First-principles data

PET-OMat-S (machine-learned potential) gives In$_2$GaPAs$_2$ [#44] a bulk modulus of 55 GPa.
r²SCAN predicts that Sr6N2BiP [Fm-3m] has a bulk modulus of 51 GPa.
PET-OMat-S (machine-learned potential) predicts that Ga5BAsSb5 [Pmm2] has a bulk modulus of 52 GPa.
MACE-MPA-0 (machine-learned potential) predicts that Ga5N2P2As [I-4m2] has a bulk modulus of 77 GPa.
PET-OMat-S (machine-learned potential) gives PbGe$_9$ [#44] a bulk modulus of 51 GPa.
PET-OMat-S (machine-learned potential) gives HfGeSi$_2$O$_8$ [#47] a bulk modulus of 224 GPa.
GGA-PBEsol predicts that α-Ti has a bulk modulus of 119 GPa. In experiments on Ti (P63/mmc), the bulk modulus is 110 GPa (hcp).
PET-OMat-S (machine-learned potential) predicts that MnCd [#221] has a bulk modulus of 71 GPa.
RPBE gives TiMoN$_2$ [#123] a bulk modulus of 292 GPa.
SevenNet-0 (machine-learned potential) predicts that Pb$_2$HfTiO$_6$ [#99] has a bulk modulus of 100 GPa.
MACE-MPA-0 (machine-learned potential) predicts that MoGeSi [#107] has a bulk modulus of 189 GPa.
SevenNet-l3i5 (machine-learned potential) gives CuAlSb$_4$O$_{12}$ [#10] a bulk modulus of 133 GPa.